When substitutional N at the O site in a-InGaZnO with In:Ga:Zn = 1:2:1 (O site, d(O–Ga) = 1.82, 1.87 Å and d(O–In) = 2.08 Å in the pristine structure, E_F = E_CBM, chemical potentials from ½N2 and ½O2) is calculated with r2SCAN (remark: a learned potential made the glass; not checked against measurements, and a related check on crystals missed; a single hole may be bound too weakly; one site in one model), the E_f (q = 0) is 4.53 eV. We ran r2SCAN+rVV10//rev-vdW-DF2 on cyclo-CCHCH(O)CHCHCH adsorbed on Ir(111) (remark: the same calculation in rev-vdW-DF2 missed its lab check) and found that its formation energy relative to H2O(g), CH4(g) and H2(g) is 6.62 eV. When TiCl(ads) on TiSi2(111) (C54 phase, Si termination) with a precoverage of 8.8 Si/nm² (lateral cell area: 1.36 nm²) is calculated with r2SCAN+rVV10//rev-vdW-DF2 (remark: the same calculation in rev-vdW-DF2 missed its lab check on clean surfaces), the E_f [reference phases: Ti(s), HCl(g), H2(g)] is -2.70 eV and the adsorption energy relative to that on the clean surface (positive = destabilized) is -0.18 eV. When F on O's site in amorphous In-Ga oxide (In:Ga = 1:1) (at an O site originally bonded to Ga at 1.85 Å, Ga at 1.88 Å, Ga at 2.04 Å, Fermi level at the conduction band minimum, against ½F2 and ½O2) is calculated with r2SCAN (remark: a learned potential made the glass; not checked against measurements; one site in one model; in a larger cell the conduction band may take its electrons), the E_f (q = -1) is 2.21 eV.